compound  space group  theory  remark  result
IrTh3H4O4  Amm2  r2SCAN+rVV10  -  average volume per atom 11.9 Å^3/atom
NbMg3O5  P1  DFT (r2SCAN)  -  average volume per atom 10.5 Å^3/atom
Ru7Mo  P-6m2  DFT (r2SCAN)  -  formation enthalpy -0.04 eV/atom
IrRuO5  Cmcm  r2SCAN+rVV10  -  formation enthalpy -0.84 eV/atom
FeMn3BaF11  R3  DFT (r2SCAN)  -  calculated E_gap 0.94 eV
Fe3Ac2Si4  Cmcm  DFT (r2SCAN)  -  shear elastic modulus 57 GPa; Young's modulus of elasticity 140 GPa
CoFe2Mn2(0001) slab  R-3m  DFT (r2SCAN)  -  specific surface energy 2.31 J/m2
Al3Si4Sb3  Imm2  r2SCAN+rVV10  -  net magnetization 0.00 μB/atom
Rh4O3  P321  DFT (r2SCAN)  -  D_calc 9.44 g/cc; E_compound − E_competing phases 104 meV per atom; atomisation energy per atom 4.86 eV/atom; DOS(EF) 0.44 per eV per atom
FeNbGe  Pnma  DFT (r2SCAN)  -  average volume per atom 14.8 Å^3/atom
HfCu6O8  Fm-3m  r2SCAN+U  -  formation enthalpy -1.37 eV/atom
TiAlN  P-3m1  DFT (r2SCAN)  -  D_calc 4.20 g/cc; E_compound − E_competing phases 292 meV per atom; atomisation energy per atom 5.47 eV/atom; DOS(EF) 0.39 per eV per atom
CoTa3B4  Pmmn  DFT (r2SCAN)  the magnetic order is undecided  net magnetization 0.00 μB/atom
CdLi2Ge  P-3m1  DFT (r2SCAN)  -  shear elastic modulus 30 GPa; Young's modulus of elasticity 73 GPa
RhSiSe3Cl  C2/m  r2SCAN+rVV10  -  formation enthalpy -0.72 eV/atom
Fe3NS2  P1  DFT (r2SCAN)  -  calculated E_gap 0.08 eV
FeV(BO3)2  R32  r2SCAN+U  -  bulk modulus B 200 GPa
BaSiBi2  P-1  DFT (r2SCAN)  -  formation enthalpy -0.52 eV/atom
Zn2PN3  Cmc2_1  diffusion Monte Carlo on cohesion (with LDA's fixed nodes, against r2SCAN)  -  DMC correction to the cohesive energy 0.01 eV/atom
Cu9Si12CO32F6  P-1  r2SCAN+U+rVV10  the magnetic order is undecided  largest local moment 0.76 μB; spontaneous magnetization 0.14 T; magnetic energy difference ΔE = E_other − EFM (lowest-energy other order) 0.0 meV per magnetic atom
MoHf3Mn2N3  P4/mmm  DFT (r2SCAN)  -  bulk modulus B 210 GPa
delafossite silver gallium oxide  R-3m  r2SCAN+rVV10  -  net magnetization 0.00 μB/atom
Ca2Fe3IrSi4  P1  DFT (r2SCAN)  -  bulk modulus B 107 GPa
lithium iodide  Fm-3m  DFT (r2SCAN)  -  net magnetization 0.00 μB/atom